{"formula": "AsGa₂InNSb", "sg": "Cm, monoclinic", "xc": "r2SCAN+SOC", "remark": "doubtful: it includes the strain energy of another functional's geometry", "ΔE_mix vs. Imm2 Ga₂InNSb₂ and Imm2 Ga₂InNAs₂ [meV atom⁻¹]": 18.18}